Calculated properties

Q: What does r2SCAN+U give for CsNiO2 in Cmce, No. 64?
A: The density is 4.53 g/cm³.

Task: estimate the DFT (r2SCAN) result for ZnSnF6 (zinc hexafluorostannate) in R-3, No. 148.
Answer: shear modulus 28 GPa and Young's modulus 61 GPa

Q: What does DFT (r2SCAN) give for Pa2SnN2 in I4/mmm?
A: The density is 10.53 g/cm³, the energy above competing phases is -86 meV/atom, the cohesive energy is 6.67 eV/atom and the states at Fermi level is 0.234 per eV per atom.

Q: What does DFT (r2SCAN) give for the Cs2ThNi6P6 (001) surface in I4/mmm, No. 139 (without spin polarization)?
A: The surface energy is 0.36 J/m².

Q: What does DFT (r2SCAN) give for Zr2NiP2 in P63/mmc?
A: The volume is 16.1 Å³ per atom.

Task: estimate the hybrid DFT (HSE06) result for Se8S in C2, No. 5.
Answer: calculated least direct gap 2.25 eV

Task: estimate the Boltzmann transport in two models of scattering (r2SCAN's bands fitted to HSE06's, with spin-orbit coupling) result for LaSb (lanthanum antimonide) in P-6m2, No. 187.
Answer: two-signed Seebeck coefficient at 600 K 0.0 μV/K

Task: estimate the r2SCAN+rVV10 result for the CdTe3 (321) surface in Im-3m, No. 229.
Answer: surface energy 0.40 J/m²